Simulation summary

[BEEF-vdW] silicon monoselenide in P6_3mc, no. 186: energy relative to the Cmc21 structure = 565.9 meV/atom
[rev-vdW-DF2] hydrogen bromide in I4mm, no. 107: energy relative to the Cmc21 structure = 42.12 meV/atom